Calculated properties

At the LDA level, a (10-10) slab of Al2Zn3Cu4 (space group #164) (10.8 Å thick film) shows a workfunction of 4.7 eV. At the r2SCAN level, a (110) slab of CuY2La (space group #123) (9.9 Å thick film) shows a workfunction of 3.0 eV. At the HSE06 level, a (10-10) slab of Al3CuMg3Ge2 (space group #189) (5.8 Å thick film) (remark: doubtful) shows a workfunction of 4.2 eV. At the r2SCAN level, a (0001) slab of AuPt2 (space group #164) (7.0 Å thick film) (remark: doubtful) shows a workfunction of 6.1 eV. According to r2SCAN+rVV10, a (110) slab of RhMg2 (space group #63) (12.4 Å thick film) has a workfunction of 3.6 eV. According to MVS, a (110) slab of NiMg5 (space group #123) (4.4 Å thick film) has a workfunction of 3.4 eV. According to PBEsol, the (10-10) surface of Sc4RhCu2Ga (space group R-3m) (6.6 Å film) has a workfunction of 3.5 eV. At the BEEF-vdW level, a (110) slab of AlLa5Mg4 (space group #123) (5.5 Å thick film) shows a workfunction of 3.2 eV. According to r2SCAN+rVV10, a (010) slab of RuWNb2O8 (space group #65) (10.3 Å thick film) has a workfunction of 4.0 eV. According to HSE06, a (110) slab of Ni2PdCo3 (space group #123) (3.5 Å thick film) (remark: doubtful: the cells may be in different spin or electronic states, so their differences needn't come from the stated change) has a workfunction of 4.4 eV. According to HSE06, a (100) slab of Cu3NiPt2 (space group #12) (11.7 Å thick film) has a workfunction of 4.6 eV. At the PBEsol level, a (010) slab of In4Ni2MgCa (space group #38) (6.3 Å thick film) shows a workfunction of 3.8 eV. According to HSE06, a (100) slab of La2Mg5Ca (space group #139) (9.9 Å thick film) (remark: doubtful: the cells may differ in a second way, such as a distortion that only some of them made, so their differences needn't come from the stated change) has a workfunction of 3.1 eV. According to PBEsol, the (010) surface of HfAs (space group Cmcm) (9.7 Å film) has a workfunction of 4.4 eV. According to HSE06, P substituting for Se (site 4 of 8) in a sheet of Hf3Zr2S2Se8 (6.25% P) (remark: doubtful: the k-mesh, or the interpolation on it, may be too coarse) has a workfunction of 6.2 eV. At the LDA level, a (001) film of TaNb2 (about 10 Å thick, with Ni for the outermost Nb) shows a workfunction of 4.9 eV. According to TM, an antimony dopant on a tellurium site (Sb_Te) (next to 1 Pt and 2 V) in a sheet of V2PtTe6 (site fraction 1/18) has a workfunction of 4.9 eV. At the r2SCAN level, a (100) slab of MoNbN (space group #129) (12.3 Å thick film) shows a workfunction of 3.7 eV. According to HSE06, a (11-20) slab of RhLaGe (space group #194) (4.2 Å thick film) has a workfunction of 3.8 eV. At the vdW-DF3-opt1 level, a (100) slab of AuPt (space group #65) (6.9 Å thick film) shows a workfunction of 5.2 eV. At the PBEsol level, the (010) surface of Ta2W2C3Si (space group C2/m) (6.1 Å film) shows a workfunction of 4.7 eV. According to r2SCAN, a (10-10) slab of AlZnNi4Zr2 (space group #164) (7.0 Å thick film) has a workfunction of 3.8 eV. At the PBEsol level, a slab model of the (100) surface of PdRh2La2 (~9 Å thick, indexed on the ordered crystal's axes, outermost La replaced by Lu) shows a workfunction of 3.9 eV. At the PBEsol level, a (001) slab of Zn6Zr5Y (space group #71) (21.2 Å thick film) shows a workfunction of 4.2 eV.